First-principles data

orthorhombic PtZr$_4$C$_2$ (space group Cmcm, No. 63) by DFT-r2SCAN => product of resistivity and electron mean free path along the least favourable axis 57.8 ×10⁻¹⁶ Ω m²
Fe2(HPO3)F2 (space group Pnma) by r²SCAN+U => CBM effective mass 43.00 m_0
monoclinic MnCuS$_2$ (space group Cm, No. 8) by DFT-r2SCAN => net magnetic moment μ 0.00 μB per atom
tetragonal Cu$_4$Pt$_4$Rh (space group I4/mmm, No. 139) by DFT-r2SCAN => avg. Bader charge (Rh) 0.08 e, avg. Bader charge (Pt) -0.33 e, avg. Bader charge (Cu) 0.31 e
triclinic C$_{36}$H$_{34}$CoN$_2$O$_6$ (space group P-1, No. 2) by r²SCAN+rVV10 => distance between the nearest hydrogen and carbon atoms 1.08 angstrom, distance between the nearest carbon and oxygen atoms 1.25 angstrom, distance between the nearest nitrogen and carbon atoms 1.33 angstrom, shortest C–C bond length 1.36 angstrom, distance between the nearest cobalt and oxygen atoms 2.05 angstrom
triclinic Sn$_2$TiRbCl$_8$ (space group P-1, No. 2) by r²SCAN+U+rVV10 => opposite-spin valence band edge below the VBM 0.89 eV, spin splitting between the conduction band edges 0.45 eV
orthorhombic Al$_2$GaRu$_3$ (space group Cmmm, No. 65) by DFT-r2SCAN => reflectivity (450 nm) 38 %, reflectivity (550 nm) 23 %, reflectivity (633 nm) 56 %, reflectivity (650 nm) 65 %
thiospinel FeLu$_2$S$_4$ by DFT-r2SCAN => net magnetic moment μ 0.00 μB per atom